Simulation summary

monoclinic CuNiP₂O₇ (space group C2) by r2SCAN+U and HSE06 (remark: signs depend on the cell's orientation) => piezoelectric charge constant (d14) 18.7 pC/N, piezoelectric charge constant (d16) 0.6 pC/N, piezoelectric charge constant (d21) 2.0 pC/N, piezoelectric charge constant (d22) -0.7 pC/N, piezoelectric charge constant (d23) -0.2 pC/N, piezoelectric charge constant (d25) -1.4 pC/N
hexagonal Sr₅Mn₃O₁₂F (space group P6₃/m) by r2SCAN+U => root-mean-square displacement of Sr along one axis at 0 K 0.042 Å, root-mean-square displacement of Mn along one axis at 0 K 0.040 Å, root-mean-square displacement of O along one axis at 0 K 0.065 Å, root-mean-square displacement of F along one axis at 0 K 0.074 Å
hexagonal MoSe₂ (space group P6̄m2) by r2SCAN+rVV10 and r2SCAN => frequency of the strongest IR mode 288 cm^-1, intensity of the strongest infrared line 84.2 km/mol, infrared intensity sum 87.5 km/mol, maximum polar LO phonon wavenumber 355 cm^-1
CaPbMnCl6 (space group P-31c) by r2SCAN+U+rVV10 => root-mean-square displacement of Ca along one axis at 298 K 0.139 Å, root-mean-square displacement of Pb along one axis at 298 K 0.131 Å, root-mean-square displacement of Mn along one axis at 298 K 0.137 Å, root-mean-square displacement of Cl along one axis at 298 K 0.167 Å
AlPSe4 (space group P-42c) by r2SCAN and r2SCAN+rVV10 (remark: signs depend on the cell's orientation) => Pockels tensor component r41 (electronic part) -3.86 pm/V, Pockels tensor component r63 (electronic part) -3.94 pm/V
rhombohedral CoGa₂TiO₆ (space group R3), 300 K by r2SCAN+U => frequency ω at which the normalized cumulative κL reaches 50% 75 cm^-1, frequency ω at which the normalized cumulative κL reaches 90% 192 cm^-1
monoclinic AsSeS (space group C2/m) by r2SCAN+SOC (remark: The undoped crystal's own electrons and holes change the coefficient by 10 μV/K or more up to 10¹⁹ per cm³ at 600 K and up to 10²⁰ at 900 K, and the second set's often at heavier doping and lower temperature too. Those values, of which some even have their sign reversed, hang on the gap, and on giving electrons and holes the same relaxation time. r2SCAN usually makes a gap too narrow. HSE06 gives these bands a gap of 0.69 eV) => carrier concentration n = p in the undoped material at 300 K 4e+16 cm⁻³, carrier concentration n = p in the undoped material at 600 K 3.5e+18 cm⁻³, carrier concentration n = p in the undoped material at 900 K 2.1e+19 cm⁻³
orthorhombic Zn₃Sn₂O₇ (space group Cmc2₁) by DFT (r2SCAN) => computed band gap Eg 1.88 eV
triclinic C₆H₁₂MnN₈O₄ (space group P1̄) by r2SCAN+rVV10 (remark: without LO-TO splitting) => highest Γ-point phonon frequency 3294 cm^-1
ε-VO(PO₄) (space group Cc) by DFT (r2SCAN) (remark: without LO-TO splitting) => highest Γ-point phonon frequency 1160 cm^-1
orthorhombic PdO₂ (space group Pnnm), holes by r2SCAN+SOC (remark: The undoped crystal's own electrons and holes change the coefficient by 10 μV/K or more up to 10²⁰ per cm³ at 600 K and up to 10²¹ at 900 K, and the second set's often at heavier doping and lower temperature too. Those values, of which some even have their sign reversed, hang on the gap, and on giving electrons and holes the same relaxation time. r2SCAN usually makes a gap too narrow. HSE06 gives these bands a gap of 1.41 eV) => thermoelectric power (TEP) at 600 K with doping of 1e+18 per cubic centimetre -16 μV K⁻¹, thermoelectric power (TEP) at 600 K with doping of 1e+19 per cubic centimetre 187 μV K⁻¹, thermoelectric power (TEP) at 600 K with doping of 1e+20 per cubic centimetre 421 μV K⁻¹, thermoelectric power (TEP) at 600 K with doping of 1e+21 per cubic centimetre 259 μV K⁻¹
monoclinic Ba₃AsN (space group C2/m) by r2SCAN and r2SCAN+rVV10 (remark: has imaginary modes) => εs 38.3
cubic Al₄SbAs₃ (space group P4̄3m) by r2SCAN and r2SCAN+rVV10 => optical permittivity ε_opt 8.80, ionic dielectric constant 1.86, optical refractive index 2.97, linear birefringence 0.000, electronic zero-frequency reflectivity R(0) 0.246, electronic polarizability 33.5 Å³ per formula unit
Sc2Se3 (space group C2/m), holes by r2SCAN+SOC (remark: The undoped crystal's own electrons and holes change the coefficient by 10 μV/K or more up to 10¹⁸ per cm³ at 900 K, and the second set's often at heavier doping and lower temperature too. Those values hang on the gap, and on giving electrons and holes the same relaxation time. r2SCAN usually makes a gap too narrow. HSE06 gives these bands a gap of 1.24 eV) => thermoelectric power (TEP) at 900 K with doping of 1e+18 per cubic centimetre 278 μV K⁻¹, thermoelectric power (TEP) at 900 K with doping of 1e+19 per cubic centimetre 394 μV K⁻¹, thermoelectric power (TEP) at 900 K with doping of 1e+20 per cubic centimetre 213 μV K⁻¹, thermoelectric power (TEP) at 900 K with doping of 1e+21 per cubic centimetre 85 μV K⁻¹
trigonal YCuTe₂ (space group P3m1), 300 K by r2SCAN+rVV10 => lattice thermal conductivity along the a axis within a single 100 nm grain 2.9 W m⁻¹ K⁻¹, κL along b in a single 100 nm grain 2.9 W m⁻¹ K⁻¹, intragranular κ_lat along the c axis (grain size 100 nm) 1.8 W m⁻¹ K⁻¹
orthorhombic ZrNbO₄F (space group P222₁) by DFT (r2SCAN) => specific heat at constant volume at 298 K 0.503 J/(g K)